Computed values

[HSE06] HfSiO4 (I41/amd), Si on Hf's site next to Si on Hf's site, charge +1, spin 1/2, about C1 symmetry, nucleus: Si with 4 O at 1.60 to 1.71 Å, part of the defect, 7.07 Å from the atom with the most spin (remark: the isotropic part lacks core polarization): isotropic ²⁹Si hyperfine coupling a = 0.00 MHz, axial ²⁹Si hyperfine coupling b (A∥ = a + 2b) = -0.04 MHz
[PBEsol on HSE06 geometries] 4H-silicon carbide, C-site P complexed with C-site Cl, 4H polytype, charge -1, spin 1/2, on the hexagonal site of C and the quasi-cubic site of C, about C1 symmetry, nucleus: Si with 3 C at 1.83 to 1.84 Å and 1 Cl at 2.38 Å, with the most spin (remark: probably depends on the cell's size; the isotropic part lacks core polarization): isotropic ²⁹Si hyperfine coupling a = -40.5 MHz, axial ²⁹Si hyperfine coupling b (A∥ = a + 2b) = -27.0 MHz
[PBEsol on HSE06 geometries] diamond cubic silicon (Fd3̄m, #227), Mn in an interstitial position complexed with substitutional Au, charge 0, spin 2, about Cs symmetry, nucleus: Si with 3 Si at 2.33 to 2.38 Å, 1 Au at 2.44 Å and 1 Mn at 2.77 Å, 2.77 Å from the atom with the most spin (remark: sensitive to the k-mesh; the isotropic part lacks core polarization): isotropic ²⁹Si hyperfine coupling a = -5.91 MHz, axial ²⁹Si hyperfine coupling b (A∥ = a + 2b) = -2.76 MHz
[DD-PBE0 on HSE06 geometries] β-silicon nitride (P6₃/m, #176), N-site Se, charge -2, spin 1/2, on the N site with 3 Si at a mean 1.74 Å, about C1 symmetry, nucleus: Si with 3 N at 1.78 to 1.85 Å and 1 Si at 2.45 Å, 3.03 Å from the atom with the most spin (remark: this charge is never the stable one; the isotropic part lacks core polarization): isotropic ²⁹Si hyperfine coupling a = 20.1 MHz, axial ²⁹Si hyperfine coupling b (A∥ = a + 2b) = -9.03 MHz
[PBEsol on HSE06 geometries] zinc-blende SiGe, Si-site Y, an ordered alloy, charge 0, spin 1/2, about Cs symmetry, nucleus: Si with 4 Ge at 2.39 to 2.40 Å, 5.5 Å from the atom with the most spin, mean of 3 alike (remark: sensitive to the k-mesh; rough, as it's sensitive to the k-mesh; the isotropic part lacks core polarization): isotropic ²⁹Si hyperfine coupling a = -15.4 MHz, axial ²⁹Si hyperfine coupling b (A∥ = a + 2b) = -2.19 MHz
[HSE06] Si2N2O (Cmc21), C on N's site next to O on N's site, charge +1, spin 1/2, about C1 symmetry, nucleus: Si with 2 O at 1.59 to 1.78 Å, 1 N at 1.69 Å and 1 C at 1.79 Å, 1.79 Å from the atom with the most spin (remark: the isotropic part lacks core polarization): isotropic ²⁹Si hyperfine coupling a = 45.0 MHz, axial ²⁹Si hyperfine coupling b (A∥ = a + 2b) = -1.44 MHz